Mn3Fe2Ni2 (No. 44), under 20 GPa pressure by PBEsol+DMFT => largest persistent d-electron local moment in the paramagnet 0.788 Bohr magnetons, largest instantaneous d-shell moment m_inst 2.109 Bohr magnetons, QP mass enhancement 1.754
PbHgSe2 (No. 122), lattice fixed to that of CdHgSe2 by GW (G0W0@HSE06) => calculated direct band gap 1.751 eV
Au7Ni2 (No. 162), -1.5% axial strain in the [1-100] direction by r2SCAN => unit-cell edge length a 4.915 Å, lattice constant c 6.823 Å, crystal density 17.20 g cm⁻³, mean nearest-neighbour distance 2.724 Å, smallest first-neighbour distance of nickel 2.717 Å, maximum distance from Ni to its first-shell neighbors 2.882 Å
La3Cu2Sn4 (No. 12), lattice fixed to that of La3Au2Sn4 by r2SCAN => DOS within ~0.2 eV of EF 0.425 states/eV per atom, G_VRH 34.22 GPa, VRH Young's modulus 84.14 GPa, VRH Poisson's ratio 0.229, longitudinal wave velocity of the polycrystalline aggregate 3.823 km/s, vt (polycrystal) 2.266 km/s
MgRh4CoGa2 (No. 123) by PBEsol => unit-cell edge length a 4.231 Å, lattice constant c 6.002 Å, crystal density 9.804 g cm⁻³, mean nearest-neighbour distance 2.579 Å, smallest first-neighbour distance of rhodium 2.563 Å, maximum distance from Rh to its first-shell neighbors 3.107 Å
BaEuAg2Cu2Ge4 (No. 21) by PBEsol => maximum distance from Ge to its first-shell neighbors 2.579 Å
C8H16N2O8S2 (No. 2), under 6 GPa pressure by HSE06+D3 => calculated band-gap energy 4.29 eV
PbI2, 2D form, under an in-plane biaxial strain of -1% by LDA => hole eff. mass (directional harmonic avg.) 0.890 m₀